1. monoclinic HfO2 (P2_1/c, no. 14), aluminum replacing hafnium (Al_{Hf}), q = 0, S = 1/2, approximately C1 symmetry: r2SCAN on HSE06 geometries (remark: a lower, rearranged state exists) integrated spin density summed over all Al sites -0.01 electrons, integrated spin density summed over all Hf sites -0.03 electrons, integrated spin density summed over all O sites 1.04 electrons
2. Sc interstitial in a-Si3N4, charge +1, Fermi level at the gap centre, ⟨lowest-energy site⟩ averaged over the simulation cells: HSE06 on r2SCAN geometries (remark: not checked against measurements; a learned potential made the glass; the guest binds to a flaw of the glass in some cells; the glass settled further in some cells) E_sol (ref. free Sc atom) -5.69 eV
3. gas-phase dissociative ionization e⁻ + GeMe(OMe)3 → Ge(OMe)3⁺ + CH3 + 2 e⁻: B2GP-PLYP-D3(BJ)//ωB97X-D3(BJ) (remark: not checked against measurements) thermochemical threshold E_th(0 K) 10.38 eV
4. gas-phase dissociation WF5(NHMe)⁺ → WF4(NHMe)⁺ + F: ωB97M-V//ωB97X-D3(BJ) (remark: not checked against measurements; the ion is at best metastable) dissociation energy D_0 3.03 eV
5. p(2×1)-O/Mo(110) (0.5 ML, threefold hollow), C atom (in C4H10Ga; bonded to 3 H and C; one of 2 alike) of reacted GaEt3 (split into C4H10Ga (on O) and C2H5 (on Mo)), 0.89 nm⁻² coverage: PBEsol ΔSCF on r2SCAN+rVV10 geometries (remark: its lab check passed, but had no case like this; other products may be lower; the hole is probably overscreened in this small cell) C 1s binding energy (referenced to the Fermi level, calibrated to one measured line) 284.87 eV
6. a-InGaZnO4 obtained at a quenching rate of 3 K ps⁻¹, O atom (bonded to 3 In; 3.60 Å from the defect) at interstitial H (charge -1; as a hydroxyl; nearest metals Ga at 2.4 Å, In at 2.7 Å, Ga at 2.7 Å, In at 2.9 Å and Ga at 3.2 Å): r²SCAN (remark: such values missed their lab check; a learned potential made the glass; it may ionize in a larger cell; metals trap two of the electrons, and in HSE06 such forms are almost never as stable as charge +1) C_Q(¹⁷O) 5.23 MHz, EFG asymmetry parameter η 0.58
7. HfO2 on (110)-oriented GaAs, Hf atom (bonded to 7 O at 2.01 to 2.24 Å; 3.0 Å into the amorphous HfO2 from the interface) in a stack: r2SCAN ΔSCF on HSE06 geometries (remark: atoms' shifts narrowly missed their lab check; one small model of the interface; the frozen core made Hf's shifts 21% too large in test molecules) Hf 4f core-level shift with respect to the mean binding energy in the a-HfO2 interior -0.15 eV
8. otherwise H-covered Si(001)-2×1, band of the bend of GeH bonded to three Si (2 modes per cell) at the reacting site before the step I* + H* → HI(g) (at facing atoms of two dimer rows (Si-I and Ge-H)), 2.4 nm² cell: GGA-PBEsol (remark: not checked against measurements; rough, from few k-points) in-plane IR intensity per cell (x + y) 560 km/mol